{"formula": "wurtzite AlN", "sg": "P63mc", "case": "C on N's site next to interstitial H, charge -1, spin 1/2, about Cs symmetry, nucleus: Al with 1 H at 1.80 Å, 3 N at 1.92 Å and 1 C at 1.96 Å, 1.8 Å from the atom with the most spin", "xc": "PBEsol on HSE06 geometries", "remark": "this charge is never the stable one", "quadrupole coupling eQVzz/h of ²⁷Al [MHz]": -3.04, "net spin on the atom (in its Voronoi cell) [electrons]": 0.023}
{"formula": "amorphous In-Ga-Zn oxide (In:Ga:Zn = 5:1:6)", "case": "O atom (of a hydroxyl; neighbours Zn at 2.10 Å (which has 4 O), In at 2.25 Å (6 O), In at 2.32 Å (6 O); H at 0.973 Å; 0.97 Å from the defect) at interstitial H (charge +1; as a hydroxyl; nearest metals Zn at 2.3 Å, Zn at 2.5 Å, In at 2.5 Å, In at 2.7 Å and In at 2.9 Å), 1 eV broadening, energy scale calibrated to ZnO's measured peak", "xc": "r2SCAN with half a core hole", "remark": "not checked against measurements; a learned potential made the glass", "peak cross-section of the O K-edge absorption (1st of 2 peaks) [Mb]": 1.15, "peak cross-section of the O K-edge absorption (2nd of 2 peaks) [Mb]": 1.41}
{"formula": "gaseous GaMe(NH3)⁺", "case": "doublet, cation of: ammine(methyl)gallium", "xc": "ωB97X-D3(BJ)", "Ga-C distance [Å]": 1.982, "Ga-N distance [Å]": 2.141, "C-Ga-N angle [degrees]": 107}
{"formula": "gas-phase oxidative addition WCp2 + NH3 → WH(NH2)Cp2", "xc": "ωB97M-V//ωB97X-D3(BJ)", "Eckart tunneling factor at the highest transition state (100 °C, singlet path)": 4.5, "Eckart tunneling factor at the highest transition state (200 °C, singlet path)": 2.4, "Eckart tunneling factor at the highest transition state (300 °C, singlet path)": 1.8, "Eckart tunneling factor at the highest transition state (400 °C, singlet path)": 1.5}
{"formula": "polar orthorhombic (Pca21) ZrO2 with Zn on 3.12% of the cation sites and compensating vacancies on 1.56% of the O sites", "case": "(111) film at -2% biaxial strain, one quasi-random Zr31ZnO63 cell, single domain, axis 1 the long one and 3 along the polarization as counted from fluorite", "xc": "r2SCAN", "remark": "not checked against measurements", "piezoelectric constant d33,f of a clamped film (along its normal) [pm/V]": -4.33}
{"formula": "Cu", "sg": "Fm-3m", "case": "suspended (100)-oriented film, 0.72 nm in thickness,, 4 atomic layers thick, top surface covered by an ordered nitrogen overlayer at 7.8 atoms nm⁻², T = 300 K, current ∥ [011]", "xc": "PBEsol on rescaled r2SCAN geometries", "remark": "not checked against measurements", "ballistic conductance per width [G₀/nm]": 5.19, "ballistic conductance per cross-sectional area [×10¹⁵ S/m²]": 0.565, "ratio to the bulk's ballistic conductance per area": 0.477, "ratio to the bulk's conductivity (at the same constant relaxation time)": 0.336, "ratio to the clean film's ballistic conductance (along the same crystal direction)": 0.457}
{"formula": "Zr", "sg": "P63/mmc", "case": "O trapped at a vacancy, O next to 5 Zr", "xc": "RPBE on rescaled r2SCAN geometries", "remark": "not checked against measurements; a site further from the vacancy may bind it more", "binding energy of interstitial O to the vacancy (positive if they attract, without zero-point energy) [eV]": 0.06, "binding energy of interstitial O to the vacancy (positive if they attract, with zero-point energy from r2SCAN) [eV]": 0.06}
{"formula": "wurtzite Al0.67Sc0.33N with Zn on 4.17% of the cation sites and O on 4.17% of the anion sites", "case": "stress-free, one quasi-random Al30Sc16Zn2N46O2 cell", "xc": "HSE06", "remark": "not checked against measurements", "lattice constant a [Å]": 3.277, "lattice constant c [Å]": 4.961}
{"formula": "loss of one H atom from adsorbed C2H4 to the Rh(111) surface, leaving CH2CH* and H*, at a CH3C precoverage of 6.0 per nm²", "case": "cell cross-section 1.01 nm^2", "xc": "rev-vdW-DF2", "C-H distance in the transition state (breaking bond) [Å]": 1.60, "magnitude of the transition state's imaginary frequency (rigid slab) [cm-1]": 774, "net Bader charge on the adsorbate in the transition state [e]": -0.26, "zero-point correction to the forward barrier [eV]": -0.16}
{"formula": "gaseous CF3CF=CHF", "case": "name: (Z)-1,2,3,3,3-pentafluoropropene", "xc": "r2SCAN-D4//ωB97X-D3(BJ)", "adiabatic ionization energy [eV]": 10.24}
{"formula": "In-Ga-Zn oxide (amorphous, 1:1:2 metal atomic ratio)", "case": "Zn atom (bonded to 4 O; 2.60 Å from the defect) at interstitial H (charge +1; as a hydroxyl; nearest metals Zn at 2.3 Å, Zn at 2.6 Å, Zn at 2.6 Å, In at 2.7 Å and In at 2.8 Å)", "xc": "r2SCAN", "remark": "such values missed their lab check; a learned potential made the glass", "quadrupole coupling C_Q of ⁶⁷Zn [MHz]": -25.0, "field-gradient asymmetry η": 0.58}
{"formula": "Ru", "sg": "P63/mmc", "case": "one oxygen atom captured by a single vacancy, O coordinated by 3 Ru", "xc": "r2SCAN", "vibrational energy ħω of O in the fixed host (lowest of three modes) [meV]": 56, "vibrational energy ħω of O in the fixed host (middle of three modes) [meV]": 56, "vibrational energy ħω of O in the fixed host (highest of three modes) [meV]": 61}
{"formula": "gaseous PtMe", "case": "name: methylplatinum", "xc": "ωB97M-V//ωB97X-D3(BJ)", "ground-state spin multiplicity": 2}
{"formula": "dissociative attachment of an electron to an isolated Co(C3H5) molecule to give the allyl anion and atomic cobalt", "xc": "PBE0-D3(BJ)//ωB97X-D3(BJ)", "remark": "not checked against measurements", "thermochemical threshold energy at 0 K [eV]": 1.33}
{"formula": "pristine tungsten (110) substrate", "case": "Cl atom (bonded to 3 W of the surface) of the adsorbed product of the step MoCl5 → MoCl4* + Cl*, θ = 0.88 nm⁻²", "xc": "r2SCAN ΔSCF on r2SCAN+rVV10 geometries", "remark": "its lab check passed, but had no case like this; the product may have lower forms", "core-level Cl 2p3/2 binding energy (from the Fermi level, calibrated to one measured line) [eV]": 199.51}
{"formula": "SnO2 (P42/mnm) with P on 6.25% of the Sn sites (1.7×10²¹ cm⁻³)", "case": "periodic array of neutral dopants, at the undoped r2SCAN lattice, no spin-orbit coupling", "xc": "TASK on r2SCAN geometries", "remark": "the same calculation in HSE06 missed its lab check", "optical effective mass of the electrons [m_e]": 0.456, "unscreened plasma energy [eV]": 2.28}
{"formula": "reaction Cu(vtms)* → Cu* + vtms* on Al-terminated θ-CuAl2(001)", "case": "vtms: vinyltrimethylsilane, SiC5H12", "xc": "harmonic transition-state theory on optB88-vdW//rev-vdW-DF2", "remark": "the same calculation in rev-vdW-DF2 missed its lab check on barriers; the saddle has no imaginary mode on a rigid slab; the surface itself rearranges", "log10 of the forward rate constant in s⁻¹ (200 °C)": 10.0, "log10 of the forward rate constant in s⁻¹ (300 °C)": 10.3, "log10 of the forward rate constant in s⁻¹ (400 °C)": 10.5}
{"formula": "shorted PbTiO3-based FeCAP (P4mm phase, (001) orientation) with Pt(001) electrodes", "case": "17 cation planes thick, ending in PbO, fcc Pt strained to fit the film, abrupt single-domain model, at the interface that the polarization points toward", "xc": "r2SCAN+rVV10", "remark": "not checked against measurements", "areal density of contacts from the film's Pb to the electrode's Pt [per nm²]": 6.6, "shortest length of contacts from the film's Pb to the electrode's Pt [Å]": 2.66, "mean length of contacts from the film's Pb to the electrode's Pt [Å]": 2.66}
{"formula": "In-Ga-Zn oxide (amorphous, 1:3:6 metal atomic ratio)", "case": "O atom (bonded to 2 Ga and 1 Zn; to 3 Ga and 1 Zn without the defect; 2.08 Å from the defect) at an O vacancy (charge 0; the missing O was bonded to 2 Ga and 1 Zn; nearest metals Ga at 1.3 Å, Ga at 1.7 Å, Zn at 2.3 Å, Ga at 3.1 Å and Zn at 3.1 Å)", "xc": "r2SCAN", "remark": "such values missed their lab check; a learned potential made the glass; the sign means little, as η is near 1", "quadrupole coupling C_Q of ¹⁷O [MHz]": 2.84, "field-gradient asymmetry η": 0.92}
{"formula": "Ru_5 on bare wz-ZnO(10-10)", "case": "unreacted with the surface", "xc": "rev-vdW-DF2", "remark": "the same calculation in r2SCAN+rVV10 missed its lab check; the flat form isn't level", "energy of the heaped or upright form less the flat-lying form [eV]": -0.15}
{"formula": "amorphous MoO3, OH coverage 4.1 nm⁻² (native MoOx model)", "case": "reaction EtOH → OEt* + H* (by O-H scission; EtOH = ethanol), simulation cell cross-section 1.46 nm²", "xc": "r2SCAN+rVV10", "remark": "not checked against measurements; one patch of a glass that a learned potential made", "reaction energy (from the separated reactants to the adsorbed products) [eV]": -0.83}
{"formula": "In-Ga-Zn oxide (amorphous, 4:2:3 metal atomic ratio)", "case": "O atom (bonded to 3 In and 1 Ga at 1.86 to 2.28 Å), sample 4, generated by quenching, no defect introduced", "xc": "r2SCAN with semicore states", "remark": "such values missed their lab check; a learned potential made the glass", "quadrupole coupling C_Q of ¹⁷O [MHz]": 2.64}
{"formula": "alpha-quartz GeO2", "sg": "P3121", "case": "F on O's site, in its lowest form at each charge", "xc": "HSE06", "remark": "not checked against measurements", "relaxation volume (charge -1, Fermi level at the valence band top) [Å³]": 0.6, "relaxation volume (charge -1, Fermi level at the conduction band bottom) [Å³]": -8.3, "slope of the formation energy with tensile biaxial strain in the (001) plane (charge -1, Fermi level at the valence band top) [meV/%]": -31, "slope of the formation energy with tensile strain under uniaxial stress along [100] (charge -1, Fermi level at the valence band top, minimum over orientations) [meV/%]": -19, "slope of the formation energy with tensile strain under uniaxial stress along [100] (charge -1, Fermi level at the valence band top, maximum over orientations) [meV/%]": -5}
{"formula": "Mo(110), with half a layer of O in threefold hollows (2×1)", "case": "C atom (bonded to H and 2 C; one of 4 alike) of intact adsorbed benzotriazole, coverage 0.89 per nm²", "xc": "RPBE ΔSCF on r2SCAN+rVV10 geometries", "remark": "its lab check passed, but had no case like this", "core-level C 1s binding energy (from the Fermi level, calibrated to one measured line) [eV]": 284.21}